Relaxed structures from a DFT study of C on Si's site next to vanadium (V, which isn't a vacancy) on Si's site in SiC (P63mc)

They can include metastable forms and reference structures, such as a clean host or a free molecule. Learned potentials proposed many of the starting structures, and made any amorphous part.

A periodic cell (C201Si198V, charge +1), relaxed in HSE06:
400
Lattice="15.3638 0 0 -7.6819 13.3055 0 0 0 20.1123" pbc="T T T"
Si 0 0 -0.002
Si 9.217 -0.001 0.001
Si 12.29 0 0.001
Si -1.536 2.661 -0.001
Si 7.68 2.66 -0.001
Si 10.754 2.661 0.001
Si -3.073 5.322 0.001
Si 0 5.322 0
Si 3.072 5.322 0.001
Si 6.144 5.321 0.001
Si 9.218 5.322 0.001
Si -4.609 7.984 -0.001
Si -1.536 7.984 0
Si 1.536 7.983 0.001
Si 4.608 7.983 0.002
Si 7.681 7.983 0.001
Si -6.146 10.645 -0.002
Si -0.001 10.645 0.001
Si 3.072 10.644 0.002
Si 6.145 10.645 0.001
C 0 0.001 1.884
C 3.073 0 1.883
C 6.145 0.001 1.884
C 9.217 0 1.887
C 12.292 0 1.887
C -1.535 2.661 1.886
C 1.536 2.661 1.884
C 4.61 2.661 1.884
C 7.681 2.661 1.885
C 10.755 2.661 1.886
C -3.073 5.323 1.886
C 0.001 5.322 1.887
C 3.073 5.321 1.888
C 6.145 5.322 1.887
C 9.218 5.323 1.886
C -4.609 7.985 1.886
C -1.537 7.984 1.887
C 1.536 7.983 1.888
C 4.61 7.983 1.888
C 7.682 7.984 1.887
C -6.145 10.645 1.884
C -3.073 10.645 1.884
C -0.001 10.645 1.888
C 3.073 10.645 1.888
C 6.147 10.646 1.888
Si 0.001 1.774 2.515
Si 3.073 1.776 2.511
Si 6.145 1.774 2.515
Si 9.218 1.775 2.515
Si 12.291 1.775 2.515
Si -1.536 4.435 2.515
Si 1.536 4.434 2.517
Si 4.61 4.434 2.517
Si 7.682 4.435 2.515
Si 10.755 4.435 2.515
Si -3.073 7.097 2.515
Si 0 7.096 2.516
Si 3.073 7.096 2.516
Si 6.146 7.096 2.516
Si 9.219 7.097 2.515
Si -4.609 9.759 2.515
Si -1.538 9.758 2.517
Si 1.536 9.758 2.516
Si 4.61 9.758 2.516
Si 7.684 9.758 2.517
Si -6.146 12.418 2.511
Si -3.071 12.418 2.511
Si -0.001 12.42 2.517
Si 3.073 12.419 2.516
Si 6.147 12.42 2.517
C 0.002 1.774 4.409
C 3.074 1.776 4.403
C 6.145 1.774 4.409
C 9.219 1.775 4.407
C 12.292 1.775 4.408
C -1.536 4.435 4.408
C 1.537 4.432 4.412
C 4.61 4.432 4.412
C 7.683 4.435 4.407
C 10.755 4.436 4.407
C -3.073 7.097 4.408
C 0 7.096 4.409
C 3.074 7.096 4.409
C 6.148 7.097 4.41
C 9.219 7.097 4.408
C -4.608 9.76 4.409
C -1.539 9.76 4.412
C 1.536 9.759 4.408
C 4.611 9.759 4.408
C 7.687 9.76 4.413
C -6.145 12.419 4.403
C -3.071 12.419 4.403
C -0.003 12.421 4.412
C 3.074 12.421 4.41
C 6.15 12.422 4.413
Si 0.008 0.003 5.033
Si 3.075 0.001 5.011
Si 6.141 0.003 5.034
Si 9.218 0.002 5.029
Si 12.294 0.002 5.029
Si -1.535 2.662 5.027
Si 1.539 2.656 5.033
Si 4.609 2.656 5.034
Si 7.682 2.662 5.027
Si 10.755 2.662 5.027
Si -3.073 5.323 5.027
Si 0 5.321 5.029
Si 3.074 5.321 5.029
Si 6.147 5.321 5.03
Si 9.219 5.323 5.027
Si -4.608 7.984 5.027
Si -1.537 7.985 5.029
Si 1.537 7.984 5.028
Si 4.61 7.984 5.028
Si 7.685 7.985 5.029
Si -6.139 10.65 5.033
Si -3.076 10.65 5.033
Si -0.001 10.646 5.029
Si 3.073 10.646 5.028
Si 6.148 10.646 5.028
C 0.017 0.004 6.93
C 3.076 0.002 6.884
C 6.134 0.004 6.929
C 9.216 0.003 6.918
C 12.297 0.003 6.92
C 1.543 2.65 6.929
C 4.606 2.65 6.929
C -1.533 2.661 6.915
C 7.682 2.661 6.913
C 10.756 2.662 6.915
C -3.072 5.323 6.915
C 0.001 5.319 6.918
C 3.074 5.321 6.916
C 6.147 5.319 6.918
C 9.22 5.323 6.915
C -4.608 7.987 6.915
C -1.539 7.986 6.918
C 1.537 7.984 6.915
C 4.611 7.984 6.915
C 7.687 7.988 6.92
C 0 10.646 6.916
C 3.074 10.646 6.915
C 6.148 10.646 6.916
C -6.134 10.657 6.93
C -3.08 10.656 6.929
Si 7.674 0.889 7.542
Si 10.756 0.889 7.542
Si 13.84 0.889 7.54
Si 0.006 3.541 7.542
Si 3.075 3.549 7.546
Si 6.143 3.541 7.542
Si 9.218 3.548 7.541
Si 12.293 3.548 7.541
Si -1.536 6.21 7.542
Si 1.537 6.209 7.542
Si 4.61 6.209 7.542
Si 7.684 6.21 7.542
Si 10.756 6.211 7.541
Si -3.076 8.879 7.542
Si 0 8.872 7.542
Si 3.073 8.871 7.542
Si 6.147 8.871 7.541
Si 9.226 8.88 7.54
Si -1.535 11.533 7.546
Si 1.536 11.533 7.542
Si 4.61 11.533 7.541
Si 7.683 11.532 7.539
Si 1.577 0.87 7.562
Si 4.578 0.869 7.563
Si -4.604 11.575 7.562
C 7.646 0.886 9.434
C 10.758 0.887 9.436
C 13.872 0.884 9.439
C 0.023 3.517 9.435
C 6.126 3.518 9.434
C 9.215 3.547 9.435
C 12.297 3.545 9.435
C 3.074 3.553 9.437
C -1.535 6.21 9.435
C 1.538 6.208 9.434
C 4.61 6.208 9.434
C 7.683 6.213 9.436
C 10.755 6.216 9.435
C -3.089 8.906 9.435
C 0 8.872 9.434
C 3.073 8.871 9.435
C 6.148 8.873 9.435
C 9.238 8.91 9.439
C -1.532 11.53 9.437
C 1.536 11.533 9.434
C 4.612 11.532 9.435
C 7.678 11.53 9.434
C 1.726 0.786 9.493
C 4.434 0.786 9.491
C -4.602 11.747 9.493
C 3.082 0.005 10.026
Si -6.124 10.709 10.032
Si -7.616 13.292 10.032
Si 9.205 0 10.052
Si 1.575 2.627 10.055
Si 4.574 2.624 10.054
Si -1.526 2.66 10.054
Si 7.675 2.657 10.054
Si 10.755 2.662 10.055
Si -3.071 5.323 10.054
Si 0.008 5.313 10.053
Si 3.073 5.324 10.055
Si 6.139 5.312 10.052
Si 9.219 5.323 10.055
Si -4.605 7.994 10.054
Si -1.541 7.996 10.053
Si 1.536 7.983 10.054
Si 4.609 7.982 10.054
Si 7.688 7.997 10.053
Si 0.002 10.644 10.055
Si 3.072 10.646 10.054
Si 6.142 10.643 10.053
Si -3.084 10.696 10.055
Si -1.586 13.294 10.054
Si 4.624 13.304 10.053
C 3.094 0.012 11.68
C 6.144 0.001 11.936
C 9.215 0.002 11.938
C 12.293 0.001 11.94
C 15.349 0.005 11.941
C -1.536 2.661 11.941
C 1.535 2.666 11.938
C 4.609 2.66 11.936
C 7.681 2.661 11.94
C 10.755 2.661 11.941
C 0 5.321 11.939
C 3.073 5.323 11.94
C 6.145 5.319 11.938
C 9.218 5.323 11.941
C 12.29 5.322 11.94
C -4.61 7.984 11.941
C -1.538 7.984 11.939
C 1.536 7.983 11.941
C 4.608 7.982 11.941
C 7.683 7.985 11.94
C -3.07 10.641 11.938
C 0.001 10.644 11.94
C 3.071 10.644 11.941
C 6.139 10.641 11.942
C 9.215 10.629 11.941
Si 3.069 1.777 12.525
V -6.115 12.436 12.531
Si -3.072 12.414 12.525
Si 0.002 1.8 12.58
Si 6.147 1.775 12.566
Si 9.217 1.775 12.57
Si 12.289 1.775 12.573
Si -1.537 4.439 12.572
Si 1.537 4.443 12.568
Si 4.606 4.437 12.568
Si 7.682 4.434 12.57
Si 10.754 4.435 12.571
Si -3.069 7.094 12.572
Si 0 7.097 12.568
Si 3.071 7.096 12.571
Si 6.141 7.093 12.569
Si 9.218 7.094 12.573
Si -4.586 9.746 12.58
Si 7.656 9.748 12.581
Si -1.529 9.755 12.568
Si 1.535 9.756 12.571
Si 4.599 9.752 12.572
Si 0 12.415 12.568
Si 3.068 12.417 12.569
Si 6.124 12.401 12.581
C 3.071 1.76 14.427
C -6.139 12.422 14.446
C -3.086 12.425 14.427
C -0.005 1.779 14.461
C 6.146 1.774 14.455
C 9.217 1.774 14.461
C 12.289 1.774 14.463
C -1.537 4.436 14.462
C 1.536 4.434 14.459
C 4.607 4.434 14.458
C 7.681 4.435 14.461
C 10.754 4.435 14.462
C -3.072 7.095 14.462
C -0.001 7.096 14.46
C 3.071 7.096 14.461
C 6.143 7.094 14.46
C 9.217 7.095 14.463
C -4.608 9.751 14.461
C -1.538 9.758 14.459
C 1.535 9.757 14.462
C 4.607 9.756 14.462
C 7.677 9.753 14.463
C -0.003 12.417 14.458
C 3.069 12.418 14.46
C 6.139 12.416 14.464
Si 3.094 0.013 15.081
Si 6.145 0.002 15.071
Si 9.215 0 15.084
Si 12.281 0.002 15.088
Si 15.341 0.012 15.078
Si 1.538 2.661 15.075
Si 4.61 2.66 15.071
Si 7.682 2.661 15.083
Si 10.751 2.662 15.085
Si 13.819 2.667 15.087
Si -0.001 5.323 15.084
Si 3.072 5.322 15.084
Si 6.144 5.32 15.084
Si 9.217 5.32 15.085
Si 12.29 5.322 15.086
Si -1.536 7.983 15.084
Si 1.535 7.983 15.085
Si 4.607 7.981 15.086
Si 7.679 7.974 15.088
Si 10.755 7.974 15.087
Si -3.072 10.646 15.076
Si 0 10.644 15.084
Si 3.069 10.644 15.086
Si 6.138 10.64 15.091
Si 9.217 10.619 15.078
C 3.07 -0.001 16.959
C 9.216 -0.001 16.968
C 12.289 -0.001 16.97
C -1.537 2.661 16.969
C 1.539 2.659 16.96
C 4.605 2.659 16.958
C 7.68 2.66 16.967
C 10.753 2.661 16.97
C -3.073 5.322 16.97
C 0 5.322 16.968
C 3.072 5.322 16.968
C 6.143 5.321 16.968
C 9.217 5.322 16.97
C -4.61 7.983 16.969
C -1.537 7.984 16.968
C 1.535 7.983 16.97
C 4.608 7.983 16.97
C 7.68 7.982 16.97
C -6.147 10.646 16.959
C -3.074 10.648 16.96
C -0.001 10.644 16.968
C 3.071 10.644 16.97
C 6.143 10.643 16.971
C -7.681 13.304 16.959
C -1.541 13.303 16.958
Si 1.535 0.889 17.594
Si 4.61 0.888 17.594
Si 7.68 0.886 17.595
Si 10.752 0.887 17.601
Si 13.824 0.888 17.598
Si 0 3.549 17.596
Si 3.073 3.549 17.596
Si 6.143 3.547 17.595
Si 9.216 3.547 17.6
Si 12.289 3.549 17.601
Si -1.537 6.209 17.6
Si 1.536 6.209 17.6
Si 4.608 6.208 17.6
Si 7.68 6.207 17.601
Si 10.754 6.208 17.601
Si -3.072 8.871 17.596
Si 0 8.87 17.6
Si 3.071 8.87 17.601
Si 6.143 8.868 17.602
Si 9.217 8.867 17.598
Si -4.609 11.53 17.594
Si -1.536 11.531 17.596
Si 1.535 11.531 17.6
Si 4.606 11.531 17.602
Si 7.679 11.53 17.597
C 1.536 0.887 19.484
C 4.608 0.887 19.485
C 7.68 0.886 19.487
C 10.754 0.886 19.491
C 13.828 0.886 19.488
C 0.001 3.548 19.487
C 3.072 3.547 19.487
C 6.144 3.547 19.487
C 9.217 3.548 19.49
C 12.291 3.548 19.491
C -1.536 6.209 19.491
C 1.536 6.209 19.491
C 4.608 6.209 19.491
C 7.681 6.209 19.491
C 10.754 6.209 19.491
C -3.073 8.872 19.487
C 0 8.871 19.491
C 3.072 8.87 19.492
C 6.145 8.871 19.492
C 9.217 8.871 19.488
C -4.61 11.532 19.484
C -1.537 11.532 19.487
C 1.536 11.531 19.491
C 4.609 11.531 19.492
C 7.682 11.532 19.487
Si 3.072 0 20.109
Si 6.145 0 20.11
Si 1.536 2.661 20.11
Si 4.609 2.661 20.11
Si -3.073 10.644 20.11

A periodic cell (C201Si198V, net moment 1 μB), relaxed in HSE06:
400
Lattice="15.3638 0 0 -7.6819 13.3055 0 0 0 20.1123" pbc="T T T"
Si 9.216 0 -0.001
Si 12.291 0 -0.001
Si 10.754 2.661 -0.001
Si -3.073 5.323 -0.001
Si 0 5.322 -0.001
Si 3.072 5.321 0
Si 6.144 5.322 -0.001
Si 9.218 5.323 -0.001
Si -1.537 7.985 -0.002
Si 1.535 7.983 -0.001
Si 4.608 7.983 0
Si 7.681 7.984 -0.001
Si -0.002 10.646 -0.001
Si 3.072 10.644 -0.001
Si 6.146 10.645 -0.001
C -0.001 0 1.884
C 3.072 0 1.885
C 6.144 0 1.885
C 9.216 -0.001 1.887
C 12.291 0 1.886
C -1.536 2.66 1.885
C 1.535 2.66 1.885
C 4.608 2.66 1.885
C 7.68 2.66 1.886
C 10.754 2.661 1.885
C -3.073 5.322 1.885
C 0 5.321 1.887
C 3.072 5.32 1.888
C 6.144 5.321 1.887
C 9.218 5.322 1.885
C -4.61 7.984 1.884
C -1.538 7.984 1.886
C 1.535 7.982 1.886
C 4.609 7.982 1.887
C 7.681 7.984 1.886
C -6.146 10.644 1.883
C -3.074 10.645 1.884
C -0.002 10.646 1.888
C 3.072 10.644 1.886
C 6.146 10.644 1.887
Si 0 1.773 2.516
Si 3.071 1.774 2.514
Si 6.143 1.773 2.517
Si 9.218 1.774 2.514
Si 12.291 1.774 2.514
Si -1.537 4.435 2.514
Si 1.535 4.432 2.518
Si 4.608 4.432 2.518
Si 7.681 4.435 2.514
Si 10.754 4.435 2.514
Si -3.074 7.097 2.514
Si -0.002 7.096 2.515
Si 3.072 7.095 2.515
Si 6.145 7.095 2.516
Si 9.218 7.096 2.514
Si -4.611 9.758 2.514
Si -1.54 9.758 2.516
Si 1.536 9.757 2.513
Si 4.609 9.757 2.515
Si 7.683 9.758 2.517
Si -6.148 12.417 2.512
Si -3.073 12.419 2.515
Si -0.004 12.42 2.519
Si 3.072 12.418 2.514
Si 6.147 12.419 2.517
C 0 1.772 4.41
C 3.071 1.773 4.406
C 6.143 1.773 4.413
C 9.218 1.774 4.406
C 12.291 1.773 4.407
C -1.537 4.434 4.407
C 1.535 4.429 4.414
C 4.608 4.429 4.414
C 7.681 4.435 4.406
C 10.754 4.434 4.406
C -3.074 7.096 4.406
C -0.002 7.095 4.409
C 3.072 7.093 4.408
C 6.146 7.094 4.409
C 9.218 7.096 4.406
C -4.612 9.758 4.406
C -1.542 9.759 4.411
C 1.537 9.756 4.404
C 4.61 9.756 4.407
C 7.685 9.758 4.412
C -6.148 12.417 4.404
C -3.073 12.42 4.409
C -0.006 12.422 4.416
C 3.073 12.417 4.407
C 6.149 12.419 4.411
Si 0.004 0 5.037
Si 3.069 -0.001 5.017
Si 6.137 0.004 5.046
Si 9.219 0 5.028
Si 12.293 -0.001 5.029
Si -1.537 2.66 5.029
Si 1.536 2.653 5.039
Si 4.605 2.653 5.039
Si 7.682 2.662 5.027
Si 10.754 2.66 5.028
Si -3.074 5.322 5.027
Si -0.002 5.32 5.031
Si 3.072 5.318 5.031
Si 6.145 5.318 5.031
Si 9.218 5.322 5.027
Si -1.539 7.984 5.03
Si 1.536 7.982 5.028
Si 4.609 7.981 5.029
Si 7.683 7.982 5.03
Si 10.753 7.983 5.027
Si -6.143 10.648 5.037
Si -3.082 10.647 5.033
Si 0 10.643 5.025
Si 3.073 10.643 5.028
Si 6.146 10.644 5.03
C 0.01 0 6.93
C 12.296 -0.001 6.916
C 1.538 2.645 6.933
C 4.602 2.645 6.933
C -1.536 2.659 6.914
C 7.682 2.663 6.91
C 10.755 2.66 6.915
C -3.074 5.322 6.914
C -0.001 5.318 6.918
C 3.072 5.317 6.917
C 6.144 5.314 6.919
C 9.218 5.322 6.913
C -4.611 7.985 6.912
C -1.541 7.986 6.918
C 1.537 7.98 6.914
C 4.61 7.979 6.915
C 7.684 7.983 6.918
C 0.004 10.64 6.906
C 3.074 10.642 6.914
C 6.146 10.642 6.916
C -6.139 10.653 6.93
C -3.091 10.652 6.922
C -4.619 13.303 6.889
C 1.539 13.304 6.914
C 6.131 0.004 6.957
Si 7.693 0.895 7.543
Si 10.76 0.886 7.545
Si 13.836 0.886 7.545
Si 0.002 3.539 7.546
Si 6.14 3.534 7.545
Si 9.219 3.549 7.543
Si 12.292 3.548 7.543
Si -1.538 6.209 7.544
Si 1.536 6.206 7.544
Si 4.608 6.204 7.544
Si 7.682 6.206 7.544
Si 10.754 6.211 7.542
Si -3.081 8.878 7.543
Si 0.001 8.868 7.543
Si 3.073 8.867 7.543
Si 6.146 8.868 7.544
Si 9.221 8.877 7.545
Si -1.537 11.51 7.534
Si 1.538 11.529 7.542
Si 4.611 11.53 7.544
Si 1.562 0.864 7.578
Si 4.552 0.868 7.58
Si 3.069 3.545 7.552
Si 7.68 11.53 7.55
Si -4.615 11.571 7.575
C 7.752 0.919 9.417
C 10.781 0.886 9.436
C 13.864 0.886 9.435
C 0.017 3.519 9.436
C 6.124 3.504 9.436
C 12.297 3.549 9.435
C 3.065 3.554 9.441
C 9.224 3.558 9.436
C -1.537 6.212 9.435
C 1.536 6.205 9.434
C 4.609 6.202 9.436
C 7.679 6.206 9.436
C 10.756 6.217 9.434
C -3.096 8.902 9.434
C 0.006 8.862 9.434
C 3.076 8.865 9.435
C 6.146 8.868 9.435
C 9.231 8.901 9.435
C -1.528 11.457 9.397
C 1.543 11.526 9.434
C 4.613 11.529 9.435
C 7.673 11.527 9.439
C 1.684 0.781 9.507
C 4.326 0.791 9.502
C -4.626 11.739 9.504
V 6.092 0.015 9.988
C 3.029 0.002 10.06
Si 1.563 2.62 10.063
Si 4.562 2.622 10.069
Si -1.53 2.657 10.056
Si 7.689 2.666 10.06
Si 10.76 2.662 10.056
Si -3.072 5.325 10.055
Si 0.005 5.312 10.055
Si 3.07 5.322 10.06
Si 6.137 5.305 10.056
Si 9.222 5.329 10.057
Si -4.613 7.993 10.057
Si -1.544 7.998 10.053
Si 1.538 7.978 10.056
Si 4.611 7.978 10.056
Si 7.686 7.992 10.055
Si 0.009 10.635 10.058
Si 3.077 10.64 10.056
Si 6.144 10.64 10.058
Si -6.138 10.692 10.063
Si -3.099 10.696 10.063
Si -7.643 13.291 10.065
Si 1.559 13.3 10.06
Si 4.633 13.302 10.057
C 3.056 0.002 11.725
C 9.224 0 11.944
C 12.295 -0.001 11.943
C -1.537 2.662 11.941
C 1.532 2.663 11.941
C 4.604 2.667 11.944
C 7.686 2.668 11.944
C 10.756 2.662 11.942
C -3.073 5.324 11.941
C -0.001 5.322 11.94
C 3.07 5.325 11.943
C 6.144 5.319 11.941
C 9.22 5.327 11.943
C -4.61 7.987 11.941
C -1.539 7.988 11.938
C 1.536 7.984 11.942
C 4.609 7.982 11.942
C 7.683 7.984 11.941
C -3.074 10.648 11.938
C 0.001 10.645 11.94
C 3.074 10.643 11.942
C 6.144 10.642 11.943
C 9.214 10.644 11.941
C 7.676 13.304 11.943
C 6.15 0.021 11.966
Si 3.068 1.755 12.518
Si -6.135 12.428 12.52
Si -3.094 12.436 12.503
Si -0.002 1.773 12.567
Si 6.145 1.788 12.571
Si 9.22 1.775 12.571
Si 12.292 1.774 12.57
Si -1.537 4.436 12.569
Si 1.536 4.435 12.568
Si 4.604 4.437 12.571
Si 7.684 4.439 12.572
Si 10.755 4.437 12.571
Si -3.074 7.099 12.569
Si -0.002 7.098 12.566
Si 3.071 7.097 12.572
Si 6.146 7.095 12.568
Si 9.219 7.099 12.571
Si -4.611 9.761 12.565
Si -1.537 9.763 12.565
Si 1.537 9.758 12.571
Si 4.609 9.756 12.571
Si 7.68 9.758 12.569
Si 0 12.42 12.561
Si 3.076 12.418 12.571
Si 6.146 12.416 12.571
C 3.071 1.759 14.427
C -6.134 12.427 14.428
C -3.09 12.431 14.42
C -0.003 1.775 14.457
C 6.147 1.786 14.462
C 9.218 1.776 14.462
C 12.29 1.774 14.462
C -1.537 4.436 14.461
C 1.536 4.435 14.459
C 4.606 4.437 14.461
C 7.682 4.439 14.463
C 10.754 4.437 14.462
C -3.073 7.098 14.46
C -0.002 7.098 14.459
C 3.071 7.097 14.463
C 6.145 7.097 14.46
C 9.218 7.098 14.462
C -4.61 9.758 14.455
C -1.538 9.762 14.457
C 1.536 9.758 14.462
C 4.609 9.757 14.463
C 7.682 9.759 14.46
C 0 12.42 14.458
C 3.074 12.418 14.463
C 6.147 12.418 14.462
Si 0.005 0.001 15.069
Si 3.071 0.002 15.071
Si 6.139 0.005 15.06
Si 9.218 0.001 15.081
Si 12.292 0 15.083
Si -1.537 2.662 15.081
Si 1.538 2.656 15.068
Si 4.604 2.659 15.07
Si 7.682 2.665 15.084
Si 10.754 2.662 15.083
Si -3.073 5.324 15.082
Si -0.001 5.323 15.081
Si 3.071 5.323 15.083
Si 6.144 5.323 15.083
Si 9.218 5.325 15.084
Si -4.609 7.986 15.081
Si -1.538 7.987 15.08
Si 1.535 7.984 15.083
Si 4.609 7.983 15.083
Si 7.682 7.985 15.082
Si -0.001 10.647 15.08
Si 3.073 10.645 15.084
Si 6.145 10.645 15.083
Si -6.143 10.651 15.068
Si -3.077 10.654 15.064
C 0.003 -0.001 16.959
C 3.072 0.001 16.959
C 6.141 0 16.955
C 9.217 0 16.968
C 12.291 0 16.969
C -1.536 2.662 16.967
C 1.538 2.66 16.959
C 4.604 2.66 16.96
C 7.681 2.662 16.969
C 10.754 2.662 16.97
C -3.073 5.324 16.969
C 0 5.323 16.968
C 3.071 5.323 16.969
C 6.144 5.323 16.969
C 9.218 5.324 16.97
C -4.61 7.986 16.967
C -1.537 7.986 16.967
C 1.535 7.984 16.97
C 4.608 7.983 16.97
C 7.681 7.984 16.968
C -6.146 10.649 16.958
C -0.001 10.646 16.967
C 3.072 10.645 16.97
C 6.145 10.645 16.969
C -3.074 10.651 16.956
Si 1.537 0.887 17.591
Si 4.608 0.887 17.59
Si 7.679 0.886 17.592
Si 10.754 0.887 17.598
Si 13.829 0.887 17.593
Si 0.001 3.548 17.593
Si 3.071 3.548 17.594
Si 6.142 3.548 17.594
Si 9.218 3.549 17.599
Si 12.291 3.549 17.597
Si -1.537 6.211 17.597
Si 1.536 6.21 17.598
Si 4.608 6.209 17.598
Si 7.681 6.21 17.598
Si 10.754 6.211 17.597
Si -3.073 8.875 17.592
Si -0.001 8.872 17.597
Si 3.072 8.871 17.598
Si 6.145 8.871 17.598
Si 9.217 8.874 17.593
Si -4.61 11.534 17.59
Si -1.538 11.534 17.591
Si 1.535 11.532 17.597
Si 4.609 11.532 17.598
Si 7.682 11.533 17.593
C 1.536 0.887 19.486
C 4.608 0.887 19.485
C 7.68 0.886 19.486
C 10.754 0.887 19.491
C 13.828 0.887 19.487
C 0 3.548 19.487
C 3.072 3.548 19.488
C 6.143 3.548 19.487
C 9.217 3.548 19.491
C 12.291 3.548 19.49
C -1.537 6.21 19.49
C 1.536 6.209 19.491
C 4.608 6.209 19.491
C 7.68 6.21 19.491
C 10.754 6.21 19.489
C -3.073 8.873 19.486
C -0.001 8.872 19.49
C 3.072 8.87 19.491
C 6.144 8.871 19.491
C 9.217 8.872 19.486
C -4.61 11.532 19.485
C -1.538 11.533 19.486
C 1.535 11.531 19.49
C 4.609 11.531 19.491
C 7.681 11.532 19.487
Si 0 0 20.109
Si 3.072 0 20.108
Si 6.144 0 20.109
Si -1.536 2.661 20.11
Si 1.536 2.661 20.11
Si 4.608 2.66 20.11
Si 7.68 2.66 20.11
Si -4.61 7.985 20.109
Si -6.146 10.645 20.108
Si -3.074 10.646 20.109
